Simulation summary

tetragonal double perovskite Sr2ZnWO6
functional: HSE06
calculated energy band gap: 4.6 eV

RbK3Pt2C4 (P-3m1, no. 164)
functional: HSE06
calculated energy band gap: 1.6 eV

Mn2NiSb2 (P-6m2, no. 187)
functional: r2SCAN
calculated energy band gap: 0.0 eV

antifluorite Na2S (Fm-3m)
functional: r²SCANh
calculated energy band gap: 3.6 eV

Rb2O (Pnma), start: r²SCAN
functional: GW (G₀W₀@r²SCAN)
calculated energy band gap: 3.8 eV

LiCuO (P4/mmm, no. 123)
functional: HSE06
calculated energy band gap: 0.4 eV

TbHTe (P-6m2, no. 187)
functional: GW (G₀W₀@r²SCAN)
remark: 4f levels left out
calculated energy band gap: 2.6 eV

Cr2TeO6 (P21212)
functional: r²SCAN+U
calculated energy band gap: 2.3 eV

Cs2Sn2Se2S3 (C2/c, no. 15)
functional: HSE06
calculated energy band gap: 1.7 eV

CaSO4 (P4_2nm, no. 102)
functional: r2SCAN
calculated energy band gap: 5.2 eV

Tl2MnO3 (Imma, no. 74)
functional: r²SCAN+U
calculated energy band gap: 1.5 eV

Mn2VO6 (P4_2/mnm, no. 136)
functional: r2SCAN
calculated energy band gap: 0.2 eV

Cs3Cr2H3F6 (P3m1)
functional: r²SCAN+rVV10
calculated energy band gap: 3.1 eV

LuCuTe2 (P3m1, no. 156)
functional: HSE06
calculated energy band gap: 1.2 eV

CaS2O6 (P2_1/c, no. 14)
functional: r2SCAN
calculated energy band gap: 6.4 eV

Ca2ZrTeO6 (P21)
functional: HSE06
calculated energy band gap: 4.1 eV